DFT results

At the r²SCAN+rVV10 level, ordered In0.25Ga0.75Sb0.75As0.25 (P3m1, #156) shows a shear modulus of 33 GPa and a modulus of elasticity of 83 GPa. At the r2SCAN meta-GGA level, Cs2NaGdHF5 (I4mm, #107) shows a shear modulus of 19 GPa and a modulus of elasticity of 47 GPa. At the r²SCAN+U level, Hf2TiO6 (Pbcn, #60) shows a shear modulus of 77 GPa and a modulus of elasticity of 201 GPa. At the r2SCAN meta-GGA level, PdPtCdBi (Cmcm, #63) shows a shear modulus of 30 GPa and a modulus of elasticity of 83 GPa. According to DFT (PBEsol), LiLaNi (Pnma) has a shear modulus of 18 GPa and a modulus of elasticity of 47 GPa. According to r²SCAN+rVV10, MgScSi2Te6 (R3) has a shear modulus of 11 GPa and a modulus of elasticity of 30 GPa. At the r²SCAN+rVV10 level, Bi3O4Cl (P2/c) shows a shear modulus of 22 GPa and a modulus of elasticity of 57 GPa. According to r2SCAN meta-GGA, Ba3V6O17(O2) (P1) has a shear modulus of 24 GPa and a modulus of elasticity of 62 GPa. According to r2SCAN meta-GGA, CrTiNb10Te16 (Pm, #6) has a shear modulus of 33 GPa and a modulus of elasticity of 83 GPa. According to DFT (PBEsol), CaZr2N3 (I4/mmm, #139) has a shear modulus of 155 GPa and a modulus of elasticity of 376 GPa. At the r2SCAN meta-GGA level, MgB2C2 (Pnnm) shows a shear modulus of 127 GPa and a modulus of elasticity of 296 GPa. At the r2SCAN meta-GGA level, Sc2As (Ccce, #68) shows a shear modulus of 51 GPa and a modulus of elasticity of 127 GPa. At the r2SCAN meta-GGA level, Al2CS (Pm) shows a shear modulus of 73 GPa and a modulus of elasticity of 183 GPa. According to r2SCAN meta-GGA, LiTa2N3 (Pnma, #62) has a shear modulus of 172 GPa and a modulus of elasticity of 415 GPa. According to r2SCAN meta-GGA, TaFeGe (F-43m, #216) has a shear modulus of 91 GPa and a modulus of elasticity of 234 GPa. According to r2SCAN meta-GGA, Ca2HgAl (Fm-3m, #225) has a shear modulus of 21 GPa and a modulus of elasticity of 54 GPa. According to r2SCAN meta-GGA, ErSc4SbAs4 (I4/m, #87) has a shear modulus of 54 GPa and a modulus of elasticity of 135 GPa. At the r2SCAN meta-GGA level, Zr30In4BCBi18 (P31m, #157) shows a shear modulus of 53 GPa and a modulus of elasticity of 135 GPa. According to r2SCAN meta-GGA, NaSc7Ta4WC9F6 (Cm, #8) has a shear modulus of 67 GPa and a modulus of elasticity of 161 GPa. At the r²SCAN+rVV10 level, Ba2H2Te (I4/mmm) shows a shear modulus of 19 GPa and a modulus of elasticity of 49 GPa. According to r2SCAN meta-GGA, LuHfN2 (Fd-3m, #227) has a shear modulus of 179 GPa and a modulus of elasticity of 430 GPa. According to r2SCAN meta-GGA, LaSiN2 (Cmce, #64) has a shear modulus of 60 GPa and a modulus of elasticity of 157 GPa. At the r²SCAN+rVV10 level, InGaS3 (R3m, #160) shows a shear modulus of 23 GPa and a modulus of elasticity of 58 GPa. At the r2SCAN meta-GGA level, Cu24Al7Sn (Imm2, #44) shows a shear modulus of 53 GPa and a modulus of elasticity of 143 GPa.